Calculated properties

Task: estimate the r²SCAN+rVV10 result for 3-hexyne adsorbed on amorphous SiO2 with 4.1 Si-CH3 per nm² (coverage 0.69 per nm², intact) (remark: one small patch, and a learned potential made the glass; at best metastable, as a reacted form is lower in r2SCAN+rVV10).
Answer: shortest non-bonded adsorbate H to surface Si distance 3.00 angstrom